Simulation summary

compound	space group	system	method	result	experiment
Cu2SiS3	Cmc21	-	SG4	computed band gap 1.2 eV	Cu2SiS3 (phase not stated): band gap 2.56 eV
Ta₃In	Pm3̄n	-	r²SCAN	volume 19 Å³/atom	-
A15 V₃Sn	Pm3̄n	-0.5% (001) biaxial strain	r²SCAN	lowest optical phonon at the zone centre (negative if imaginary) 94.05 cm⁻¹	-
KAg3ZrSe4	P-43m	-0.8% uniaxial strain along [110]	HSE06	computed band gap 2.1 eV	-
PbCO2Cl	C2/m	+2% biaxial strain in the (010) plane, other dimensions held	r²SCAN	computed smallest direct gap 3.536 eV	-
A15 V₃Ir	-	+3% uniaxial deformation along [001]	r²SCAN	lowest optical phonon at the zone centre (negative if imaginary) 131.5 cm⁻¹	-
B₅Al₂P₄As₃	R3m	-	PET-OMAD-S (machine-learned potential)	formation energy -0.1 eV/atom	-
Cu₃Si₂	R3̄m	under +2.25% shear between [0001] and [11̄00]	PBEsol	lowest optical phonon at the zone centre (negative if imaginary) 84.91 cm⁻¹	-